Simulation summary

Compound & Symmetry & System & Functional & Result & measured \\
\hline
monoclinic BiO32P8Sb7 & Cm & - & rev-vdW-DF2 & crystallographic density Dx 4.61 g cm⁻³; decomposition energy (negative if stable) 3 meV atom⁻¹ & - \\
ZrCoGe3 & Pbcm & - & r2SCAN meta-GGA & crystallographic density Dx 7.53 g cm⁻³; decomposition energy (negative if stable) 24 meV atom⁻¹; cohesive energy per atom 4.81 eV per atom; electronic DOS g(EF) 0.43 per eV per atom & - \\
W6Mo & R-3 & - & r2SCAN meta-GGA & crystallographic density Dx 17.95 g cm⁻³; decomposition energy (negative if stable) 4 meV atom⁻¹; cohesive energy per atom 7.65 eV per atom; electronic DOS g(EF) 0.40 per eV per atom & - \\
Ti3SiO & Cmcm & - & r2SCAN meta-GGA & crystallographic density Dx 4.81 g cm⁻³; decomposition energy (negative if stable) -15 meV atom⁻¹; cohesive energy per atom 5.90 eV per atom; electronic DOS g(EF) 0.38 per eV per atom & - \\
Sb4As2Se3 & P-3m1 & - & HSE06+D3 & crystallographic density Dx 6.63 g cm⁻³; decomposition energy (negative if stable) 63 meV atom⁻¹ & - \\
LaIrAs & I41md & - & r2SCAN meta-GGA & crystallographic density Dx 10.14 g cm⁻³; decomposition energy (negative if stable) 56 meV atom⁻¹; cohesive energy per atom 5.81 eV per atom; electronic DOS g(EF) 0.52 per eV per atom & - \\
Ac2Ge2Te & R-3m & - & r2SCAN+rVV10 & crystallographic density Dx 7.88 g cm⁻³; decomposition energy (negative if stable) -1 meV atom⁻¹; cohesive energy per atom 4.85 eV per atom; electronic DOS g(EF) 0.37 per eV per atom & - \\
SrRhO3 & Pnma & - & r2SCAN meta-GGA & crystallographic density Dx 6.53 g cm⁻³; decomposition energy (negative if stable) 20 meV atom⁻¹; cohesive energy per atom 4.97 eV per atom; electronic DOS g(EF) 0.41 per eV per atom & - \\
monoclinic O8Te3Zn2 & C2/c & - & r2SCAN meta-GGA & crystallographic density Dx 5.54 g cm⁻³; decomposition energy (negative if stable) -16 meV atom⁻¹; cohesive energy per atom 3.77 eV per atom & - \\
cubic NRe2Zr4 & Fd-3m & - & r2SCAN meta-GGA & crystallographic density Dx 10.42 g cm⁻³; decomposition energy (negative if stable) 68 meV atom⁻¹; cohesive energy per atom 6.82 eV per atom; electronic DOS g(EF) 0.62 per eV per atom & - \\
cubic F6Rb2Si & Fm-3m & - & r2SCAN+rVV10 & crystallographic density Dx 3.64 g cm⁻³; decomposition energy (negative if stable) -83 meV atom⁻¹; cohesive energy per atom 4.77 eV per atom & density 3.332 g/cm³ \\
trigonal Br4I3Nb3Se & P3m1 & - & rev-vdW-DF2 & crystallographic density Dx 5.68 g cm⁻³; decomposition energy (negative if stable) 14 meV atom⁻¹ & - \\
ScPdSi & Pnma & - & r2SCAN meta-GGA & crystallographic density Dx 6.01 g cm⁻³; decomposition energy (negative if stable) -24 meV atom⁻¹; cohesive energy per atom 5.27 eV per atom; electronic DOS g(EF) 0.49 per eV per atom & - \\
tetragonal Ta & P4_2/mnm & nonmagnetic calculation & r2SCAN meta-GGA & crystallographic density Dx 15.93 g cm⁻³; cohesive energy per atom 7.80 eV per atom; electronic DOS g(EF) 0.732 per eV per atom & Ta (Im-3m): cohesive energy 186.9 kcal/mol (heat of atomization); Ta (β, P42/mnm): density 16.326 g/cm³ \\
tetragonal MnPd5S & P4/mmm & - & r2SCAN meta-GGA & crystallographic density Dx 9.68 g cm⁻³; decomposition energy (negative if stable) 0 meV atom⁻¹; cohesive energy per atom 4.17 eV per atom; electronic DOS g(EF) 0.39 per eV per atom & - \\
tetragonal Ba24CrO40Sn7 & I-4 & - & r2SCAN meta-GGA & crystallographic density Dx 5.86 g cm⁻³; decomposition energy (negative if stable) 81 meV atom⁻¹; cohesive energy per atom 5.20 eV per atom & - \\
triclinic Al15O48SiY16 & P-1 & - & r2SCAN0 & crystallographic density Dx 5.47 g cm⁻³; decomposition energy (negative if stable) 54 meV atom⁻¹ & - \\
BaAg6Sn2 & P4/mmm & - & r2SCAN+rVV10 & crystallographic density Dx 8.43 g cm⁻³; decomposition energy (negative if stable) 43 meV atom⁻¹; cohesive energy per atom 3.34 eV per atom; electronic DOS g(EF) 0.28 per eV per atom & - \\
hexagonal C2Nb4Si & P6_3/mmc & - & r2SCAN meta-GGA & crystallographic density Dx 7.16 g cm⁻³; decomposition energy (negative if stable) 171 meV atom⁻¹; cohesive energy per atom 7.06 eV per atom; electronic DOS g(EF) 0.56 per eV per atom & - \\
cubic GeTe & - & - & rev-vdW-DF2 & crystallographic density Dx 6.16 g cm⁻³; decomposition energy (negative if stable) 15 meV atom⁻¹ & density 6.14 g/cm³ (halite) \\
triclinic Bi4Li2O12Sr3 & P1 & nonmagnetic calculation & r2SCAN meta-GGA & crystallographic density Dx 7.10 g cm⁻³; cohesive energy per atom 4.32 eV per atom & - \\
monoclinic CSc5 & C2/m & - & r2SCAN meta-GGA & crystallographic density Dx 3.03 g cm⁻³; decomposition energy (negative if stable) 50 meV atom⁻¹; cohesive energy per atom 4.86 eV per atom; electronic DOS g(EF) 0.65 per eV per atom & - \\
monoclinic BiTe2 & C2/m & - & r2SCAN+rVV10 & crystallographic density Dx 7.28 g cm⁻³; decomposition energy (negative if stable) 49 meV atom⁻¹; cohesive energy per atom 2.67 eV per atom & - \\
rosiaite-type CaO6Sb2 & - & - & r2SCAN meta-GGA & crystallographic density Dx 5.23 g cm⁻³; decomposition energy (negative if stable) -79 meV atom⁻¹; cohesive energy per atom 4.73 eV per atom & - \\